First-principles data

We ran EAM (force field) on the Ti-Ta-Co-Pt compound TiTaCo₅Pt (Pmm2) and found that its Voigt–Reuss–Hill shear modulus is 65.84 GPa, its Hill Young's modulus E_H is 177.6 GPa, its Poisson's ratio ν_H in the Hill approximation is 0.349, its polycrystalline P-wave velocity is 4.961 km/s, its v_t (polycrystal) is 2.390 km/s and its θ_D from the mean sound velocity is 340.7 K.

We ran GGA-PBEsol on Hg₃STe₂ (P3m1) and found that its Voigt–Reuss–Hill shear modulus is 13.08 GPa, its Hill Young's modulus E_H is 35.77 GPa, its single-crystal elastic constant C11 is 62.12 GPa, its single-crystal elastic constant C12 is 38.36 GPa, its single-crystal elastic constant C13 is 31.30 GPa and its single-crystal elastic constant C33 is 78.32 GPa.

When In7PAs4Sb2 (R3m) is calculated with PET-MAD-S 1.6 (machine-learned potential), the Voigt–Reuss–Hill shear modulus is 23.67 GPa, the Hill Young's modulus E_H is 61.72 GPa, the single-crystal elastic constant C11 is 88.65 GPa, the single-crystal elastic constant C12 is 36.47 GPa, the single-crystal elastic constant C13 is 30.90 GPa and the single-crystal elastic constant C33 is 97.55 GPa.

We ran PET-OMat-S (machine-learned potential) on lutetium scandium rhodium telluride (LuScRh₂Te₂) (P4̄m2) and found that its Voigt–Reuss–Hill shear modulus is 54.69 GPa, its Hill Young's modulus E_H is 140.7 GPa, its single-crystal elastic constant C11 is 185.6 GPa, its single-crystal elastic constant C12 is 69.29 GPa, its single-crystal elastic constant C13 is 76.52 GPa and its single-crystal elastic constant C33 is 173.5 GPa.

We ran PET-MAD-S 1.6 (machine-learned potential) on hafnium zirconium carbide (Hf₄ZrC₄) (I4/m) and found that its Voigt–Reuss–Hill shear modulus is 141.8 GPa, its Hill Young's modulus E_H is 335.0 GPa, its single-crystal elastic constant C11 is 371.5 GPa, its single-crystal elastic constant C12 is 70.96 GPa, its single-crystal elastic constant C13 is 67.84 GPa and its single-crystal elastic constant C33 is 420.9 GPa.

When calcium copper zinc oxide (CaCu₂Zn₃O₆) (P31m) is calculated with MACE-MPA-0 (machine-learned potential), the Voigt–Reuss–Hill shear modulus is 18.58 GPa, the Hill Young's modulus E_H is 52.80 GPa, the single-crystal elastic constant C11 is 144.8 GPa, the single-crystal elastic constant C12 is 103.4 GPa, the single-crystal elastic constant C13 is 89.34 GPa and the single-crystal elastic constant C33 is 149.6 GPa.

We ran PET-OMat-S (machine-learned potential) on the Sc-Ir-Ni-Ga compound ScIrNiGa (P6₃mc) and found that its Voigt–Reuss–Hill shear modulus is 45.53 GPa, its Hill Young's modulus E_H is 122.8 GPa, its single-crystal elastic constant C11 is 205.2 GPa, its single-crystal elastic constant C12 is 110.2 GPa, its single-crystal elastic constant C13 is 98.26 GPa and its single-crystal elastic constant C33 is 189.2 GPa.

When the Be-Sn-Pb-Bi compound Be₂SnPbBi₄ (I4̄) is calculated with PET-OMAD-S (machine-learned potential), the Voigt–Reuss–Hill shear modulus is 17.97 GPa, the Hill Young's modulus E_H is 47.19 GPa, the single-crystal elastic constant C11 is 57.45 GPa, the single-crystal elastic constant C12 is 35.41 GPa, the single-crystal elastic constant C13 is 33.96 GPa and the single-crystal elastic constant C33 is 57.21 GPa.